Calculated properties

[MACE-MPA-0+D3(BJ) (machine-learned potential)] CsLiSnBr5Cl (space group P1): transverse speed of sound in a polycrystal = 1.103 km/s, elastic Debye temperature = 111.1 K